compound & functional & adhesion energy [meV/Å^2] & d$_{int}$ [Å] & interfacial dipole [eV] \\
\hline
vertical PtO$_2$/HgI$_2$ heterostructure of monolayers & r²SCAN+rVV10 & 10.8 & 3.16 & 0.132 \\